At the hybrid DFT (HSE06) level, KAsSeO₆ [No. 149] shows a theoretical least direct gap of 5.05 eV and a theoretical band gap with spin-orbit coupling of 4.84 eV.
At the hybrid DFT (HSE06) level, K2Pd(SO4)2 [P-1] shows a theoretical least direct gap of 3.74 eV and a theoretical band gap with spin-orbit coupling of 3.68 eV.
At the hybrid DFT (HSE06) level, Li2InAsS4 [Imma] shows a theoretical least direct gap of 2.59 eV and a theoretical band gap with spin-orbit coupling of 1.86 eV.
According to DFT (r2SCAN), BaAg(SO₄)₂ [No. 12] has a theoretical least direct gap of 0.91 eV.